Calculated properties

ScZr2O2 (P-3m1)
functional: r2SCAN
magnetic moment: 0.03 μ_B/atom

full-Heusler Ru2HfAl
functional: r2SCAN
K_0: 211 GPa

NiPd3Pt2(203) surface (P4/mmm)
functional: r2SCAN
surface energy σ: 1.88 J m-2

BaThW4Si4C2 (P4/mmm)
functional: r2SCAN
magnetic moment: 0.00 μ_B/atom